Calculated properties

rhombohedral AuAlS₂ (R3̄m, rhombohedral) / DFT-r2SCAN / direction-averaged hole mass m_h (harmonic mean) 0.624 m₀
orthorhombic BeZnTe₂ (Pmn2₁, orthorhombic), -2.4% uniaxial deformation along [001] / DFT-PBEsol / frequency of the lowest Γ-point optical mode (negative values denote imaginary frequencies) 52.32 1/cm / mean clamped-ion dielectric constant 8.274 / zero-frequency electronic refractive index (directional average) 2.876
orthorhombic TaTiMo₂P₄ (Pmm2, orthorhombic) / DFT-HSE06 / atomic volume 14.7 Å³ per atom
monoclinic Ti₅Al₂ (C2/m, monoclinic), pressurized to 6 GPa / EAM (force field) / frequency of the lowest Γ-point optical mode (negative values denote imaginary frequencies) 121.0 1/cm
orthorhombic Y₂Ir₂Cd (Immm, orthorhombic) / PET-OMat-S (machine-learned potential) / atomic volume 21.6 Å³ per atom
trigonal InGaAsBi (P3m1, trigonal) / PET-OMAD-S (machine-learned potential) / Voigt–Reuss–Hill shear modulus 19.60 GPa / VRH-averaged elastic modulus E 51.49 GPa / elastic tensor component C11 73.35 GPa / elastic tensor component C12 36.49 GPa / elastic tensor component C13 26.02 GPa / elastic tensor component C33 89.97 GPa
SnPbSi (P-3m1) / DFT-PBEsol (remark: without LO-TO splitting) / ω_max(Γ) 307 1/cm
FeAsTe (P21/c) / PBE0 / atomic volume 17.6 Å³ per atom
orthorhombic Mg₂GeO₄ (Imma, orthorhombic) / PET-OMAD-S (machine-learned potential) / frequency of the lowest Γ-point optical mode (negative values denote imaginary frequencies) 147.4 1/cm / directionally averaged lattice thermal conductivity κ_L at 300 K 17.94 W m-1 K-1 / average lattice thermal conductivity of the isotopically pure crystal at 300 K 18.38 W m-1 K-1
orthorhombic HOF (P2₁2₁2₁, orthorhombic) / vdW-DF-cx (remark: doubtful: it relaxed to a cell whose proportions differ from the given one's by over 8%) / calculated lowest direct band-gap energy E_dir 3.149 eV
orthorhombic Ga₅AlP₄Sb₂ (Pmm2, orthorhombic), (001) plane strained biaxially by -1.5% / DFT-HSE06 / frequency of the lowest Γ-point optical mode (negative values denote imaginary frequencies) 52.40 1/cm
triclinic BaCu₂GeS₃Se (P1, triclinic) / PET-MAD-S 1.6 (machine-learned potential) / frequency of the lowest Γ-point optical mode (negative values denote imaginary frequencies) 21.55 1/cm
VSn2Se6 (R-3) / rVV10 (remark: not the ground state; doubtful) / formation energy from the elements -0.38 eV/atom
monoclinic PtNiS₄ (C2/m, monoclinic) / r2SCAN+D3(BJ) / DOS within ~0.2 eV of E_F 0.269 states/eV per atom
cubic ScNbCo₄ (F4̄3m, cubic), (110) plane strained biaxially by +2% / SCAN / DOS within ~0.2 eV of E_F 1.276 states/eV per atom
orthorhombic SrTiSi₂O₇ (Cmcm, orthorhombic), +1.5% uniaxial deformation along [001] / DFT (LDA) / atomic volume 12.1 Å³ per atom